First-principles data

Task: estimate the TASK result for Ag substituting for In in Ti5In2Bi in I4/mmm (1 in 8).
Answer: average DOS within approximately ±0.4 eV of the Fermi level 0.814 states/eV per atom

Q: What does LDA give for hexagonal Al2Fe3Si in P6_3/mmc, No. 194?
A: The average DOS within approximately ±0.4 eV of the Fermi level is 0.761 states/eV per atom, the spin polarisation near the Fermi level is -21.43 % and the maximum local spin moment is 1.302 Bohr magnetons.

Task: estimate the vdW-DF2 result for Ti substituting for Sc (next to 2 As and 3 S) in Sc8As4S3 in C2/m (1 in 16).
Answer: average DOS within approximately ±0.4 eV of the Fermi level 0.492 states/eV per atom

Task: estimate the PBEsol result for neutral antisite Cu on the Sc sublattice in tetragonal Cu4P2Sc in P4_2/mnm, No. 136 (28-atom supercell).
Answer: average DOS within approximately ±0.4 eV of the Fermi level 0.268 states/eV per atom

Q: What does LDA give for orthorhombic Ag2Cu3Hg2Pt in Pmmm, No. 47?
A: The average DOS within approximately ±0.4 eV of the Fermi level is 0.307 states/eV per atom.

Task: estimate the HISS result for WMo3 in Pm-3n.
Answer: average DOS within approximately ±0.4 eV of the Fermi level 0.347 states/eV per atom

Task: estimate the HSE06 result for Ge substituting for Tl in AgCuTl2Cl6 in I4/mmm (1 in 8).
Answer: average DOS within approximately ±0.4 eV of the Fermi level 0.196 states/eV per atom

Q: What does v2-sregTM give for rhombohedral Mg4Pd3 in R-3, No. 148 (remark: doubtful)?
A: The average DOS within approximately ±0.4 eV of the Fermi level is 0.394 states/eV per atom.